- ordered Sn0.8Ge0.2S0.8Se0.2 [R3m, No. 160]: r2SCAN meta-GGA enthalpy of formation -0.35 eV/atom
- ordered Cd0.4Zn0.6S0.2Te0.8 [R3m, No. 160]: HSE06 hybrid DFT enthalpy of formation -0.59 eV/atom
- MgRu2ScZr2 [I4/mmm, No. 139]: PET-OMAD-S (machine-learned potential) enthalpy of formation -0.41 eV/atom
- C18H8Se4 [P21/c, No. 14]: DFT-LDA (remark: doubtful: it includes the strain energy of another functional's geometry) enthalpy of formation 0.18 eV/atom
- Au3In2PdSn3 [P3m1, No. 156]: DFT (PBEsol) enthalpy of formation -0.21 eV/atom
- Sb4Sc5Se [I4/m, No. 87]: PET-OMat-S (machine-learned potential) enthalpy of formation -1.07 eV/atom
- Ga2Lu3Mg3Ni [P-62m, No. 189]: DFT (PBEsol) enthalpy of formation -0.41 eV/atom
- BiHf [P213, No. 198]: DFT (PBEsol) enthalpy of formation -0.26 eV/atom
- MgNOY [Pca21, No. 29]: r2SCAN meta-GGA enthalpy of formation -2.40 eV/atom
- CdI6Mg2 [C2/m, No. 12]: PET-OMat-S+D3(BJ) (machine-learned potential) enthalpy of formation -1.20 eV/atom
- MoIr [Pmma]: DFT-LDA (remark: doubtful: it includes the strain energy of another functional's geometry) enthalpy of formation -0.31 eV/atom
- ScTaZr6 [P-6m2, No. 187]: DFT (PBEsol) enthalpy of formation 0.06 eV/atom
- Co2W [Fd-3m, No. 227]: r2SCAN meta-GGA enthalpy of formation 0.09 eV/atom
- CsNa2P [R3m]: DFT-LDA (remark: doubtful: it includes the strain energy of another functional's geometry) enthalpy of formation -0.30 eV/atom
- AlN4RuTi2 [P-6m2, No. 187]: DFT-LDA (remark: doubtful: it includes the strain energy of another functional's geometry) enthalpy of formation -1.07 eV/atom
- ordered Ni2In0.5Ga2.5 [Cm, No. 8]: r2SCAN meta-GGA (remark: doubtful: it includes the strain energy of another functional's geometry) enthalpy of formation -0.39 eV/atom
- B2BaO6Pb [R-3, No. 148]: r2SCAN meta-GGA enthalpy of formation -2.36 eV/atom
- PbRu2Sn3 [Fmm2, No. 42]: PET-OMat-S (machine-learned potential) enthalpy of formation -0.02 eV/atom
- Pb2Sc2O5 [P4/mmm]: mBEEF enthalpy of formation -2.41 eV/atom
- Ga2InSe2Te [P3m1, No. 156]: rev-vdW-DF2 enthalpy of formation -0.43 eV/atom
- AuGaNiSc [P63mc, No. 186]: HSE06 hybrid DFT (remark: doubtful: it includes the strain energy of another functional's geometry) enthalpy of formation -0.67 eV/atom
- Ag2GaY4Zn [R-3m, No. 166]: PET-OMat-S (machine-learned potential) enthalpy of formation -0.42 eV/atom
- ordered Hf0.5Zr0.5O2 [Cmmm, No. 65]: MACE-MPA-0+D3(BJ) (machine-learned potential) enthalpy of formation -3.64 eV/atom
- NbO9Sr4Ta [P3c1, No. 158]: r2SCAN meta-GGA enthalpy of formation -3.23 eV/atom
- RbIF [I4/mmm]: WC enthalpy of formation -2.13 eV/atom
- PbMoF6 [R-3m]: r2SCAN meta-GGA enthalpy of formation -2.64 eV/atom
- ordered Na2.5Li0.5Sb0.5As0.5 [R3m, No. 160]: DFT (PBEsol) enthalpy of formation -0.38 eV/atom
- NbO8SiSrV [P3, No. 143]: mBEEF enthalpy of formation -2.91 eV/atom
- palmierite-type O8Sr3V2: HSE06 hybrid DFT enthalpy of formation -2.99 eV/atom
- SZr2 [P63/mmc, No. 194]: r²SCAN-L enthalpy of formation -1.18 eV/atom
- AlCo5Mo2 [Amm2, No. 38]: HSE06 hybrid DFT (remark: doubtful: it includes the strain energy of another functional's geometry) enthalpy of formation 0.17 eV/atom
- Co7Ni [I4/mmm]: r2SCAN meta-GGA enthalpy of formation -0.01 eV/atom